Simulation summary

We ran optB86b-vdW on YRhPdZn (F-43m) and found that its density of states within about 0.2 eV of the Fermi level is 0.527 states/eV per atom and its mean Fermi velocity is 4.316 10⁵ m/s.
When a (1 1 0)-oriented tetragonal ordered Hf0.5Ti0.5Ag surface (P4mm) (9.4 Å thick film) is calculated with rev-vdW-DF2, the density of states within about 0.2 eV of the Fermi level is 0.838 states/eV per atom.